DFT results

Crystal  Symmetry  System  Functional  Remark  Result
Cu3Mg2SbO6  R-3c, #167  -  the Bethe-Salpeter equation for an X-ray absorption spectrum (on r²SCAN's bands)  -  O K-edge XANES first-peak cross section (BSE) 1.50 Mb
Ba2ZnS3  Pnma, #62  -  DFT-r2SCAN  -  splitting between the lowest and next conduction bands at the conduction band minimum 0.35 eV; closest approach in energy of the top valence band to the next lower band around the VBM 0.00 eV; minimum eigenvalue of the hole effective-mass tensor 1.03 mₑ; maximum eigenvalue of the hole effective-mass tensor 3.41 mₑ; splitting between the spin-up and spin-down valence band maxima 0.00 eV; energy separation to the next band at the valence band maximum 0.04 eV
Mn3Fe2N3  I4/mmm, #139  -  DFT-r2SCAN  -  volume per atom 10.4 A^3/atom
Sr4Ga6O12Te  I-43m  -  DFT-r2SCAN  -  G-modulus 23 GPa; Young's modulus 63 GPa
Sc6SeS4  C2/m  -  DFT-PBEsol  -  ρ 3.89 g/cm³; decomposition energy ΔEd (compound minus competing phases) 26 meV per atom; density of states at the Fermi energy 0.46 per eV per atom
Cu2GeO3  P-1, #2  -  DFT-r2SCAN  -  magnetic moment 0.00 μB/atom
Ni17O24  P2/m  temperature: 300  r²SCAN+U  -  relative weight of four-phonon processes in the scattering of heat-conducting phonons at 300 K (r2SCAN+U Boltzmann transport) 3.0 %; thermal-conductivity-weighted median phonon mean free path Λ50 at 300 K (Boltzmann transport, r2SCAN with Hubbard U) 38.6 nm
Mg2Ga4Sn  I4/mmm  -  DFT-r2SCAN  -  E_form -0.10 eV per atom
CaO2  Pa-3, #205  gap: G0W0  derived from HSE06, and from the Bethe-Salpeter equation (on r²SCAN's bands, from G0W0's gap), with any spin-orbit correction  -  first bright exciton energy with spin-orbit correction 4.56 eV
LiAl2Ti2NbO10  Amm2, #38  (011) face  DFT-r2SCAN  may be polar  specific surface energy 1.28 J m⁻²
NbV2  Fd-3m, #227  -  DFT-r2SCAN  -  E_form -0.05 eV per atom
NaGa(CN2)2  Pnma, #62  -  r²SCAN+rVV10  -  volume per atom 12.7 A^3/atom